BaRhAu2 (space group R-3m) by DFT-LDA → E_form -0.29 eV per atom
InGaAl2Sb4 (space group No. 115) by r²SCAN → E_form -0.24 eV per atom
SrZrSi2O7 (space group No. 5) by r²SCAN → E_form -3.33 eV per atom
YRhPtZn (space group No. 216) by GGA-PBEsol → E_form -0.70 eV per atom
Ca3Mg3Ge2O2 (space group No. 42) by rev-vdW-DF2 (remark: doubtful: it includes the strain energy of another functional's geometry) → E_form -1.44 eV per atom
Al8As5Sb3 (space group No. 160) by r²SCAN → E_form -0.46 eV per atom
PtAg5 (space group No. 187) by rVV10 → E_form -0.01 eV per atom
Y3NiIn2Al3 (space group No. 189) by optB86b-vdW (remark: doubtful: it includes the strain energy of another functional's geometry) → E_form -0.57 eV per atom
ilmenite-type MnGeO3 (space group R-3) by optB88-vdW (remark: doubtful: it includes the strain energy of another functional's geometry) → E_form -1.74 eV per atom
RhPt2Zn3 (space group No. 123) by r²SCAN → E_form -0.57 eV per atom
W3Mo3SnGe (space group No. 146) by r2SCAN+SOC → E_form 0.14 eV per atom
V3MoSe2Te6 (space group No. 156) by rVV10 → E_form -0.30 eV per atom